{"compound": "CuSiP2", "space_group": "#122", "system": "(211) slab", "method": "r2SCAN", "surface energy [J/m2]": 0.95}
{"compound": "ScTa4C4", "space_group": "#87", "system": "(110) slab", "method": "r2SCAN", "surface energy [J/m2]": 2.50}
{"compound": "LaMg2Pt3", "space_group": "P6/mmm", "method": "r2SCAN", "density [g/cm³]": 11.19, "cohesive energy [eV/atom]": 4.97, "states at Fermi level [per eV per atom]": 0.408}
{"compound": "Fe10Al6B", "space_group": "#162", "method": "r2SCAN", "density [g/cm³]": 5.85, "energy above competing phases [meV/atom]": 120, "cohesive energy [eV/atom]": 4.50, "states at Fermi level [per eV per atom]": 0.54}